Task: estimate the r2SCAN meta-GGA result for LuInO3 (P63cm, no. 185).
Answer: formation energy per atom -2.82 eV/atom

Q: What does r2SCAN meta-GGA give for Ba3Co(CN)3 (P63/m, no. 176)?
A: The formation energy per atom is -0.73 eV/atom.

Q: What does r2SCAN meta-GGA give for Co5Ni3 (Cmmm, no. 65)?
A: The formation energy per atom is 0.00 eV/atom.

Q: What does r2SCAN meta-GGA give for CsCu3TiSe4 (P2, no. 3)?
A: The formation energy per atom is -0.89 eV/atom.

Q: What does HSE06 hybrid DFT give for Mg2Te3O8 (C2/c, no. 15)?
A: The formation energy per atom is -1.61 eV/atom.

Task: estimate the r2SCAN meta-GGA result for Ti6RhGa5 (Immm, no. 71).
Answer: formation energy per atom -0.57 eV/atom

Q: What does r2SCAN meta-GGA give for InGaN2 (Pna21)?
A: The formation energy per atom is -0.36 eV/atom.

Task: estimate the r2SCAN meta-GGA result for Na8Sr (I4/mmm, no. 139).
Answer: formation energy per atom 0.02 eV/atom

Task: estimate the r2SCAN meta-GGA result for Mn2AlSi (I4/mmm).
Answer: formation energy per atom -0.31 eV/atom

Q: What does r2SCAN meta-GGA give for Ba4Ga3Si (Pmm2, no. 25)?
A: The formation energy per atom is -0.47 eV/atom.

Q: What does r2SCAN meta-GGA give for Hf2MoAl3 (P63/mmc, no. 194)?
A: The formation energy per atom is -0.43 eV/atom.

Task: estimate the r2SCAN meta-GGA result for Y2Ir2Si (C2/m, no. 12).
Answer: formation energy per atom -0.96 eV/atom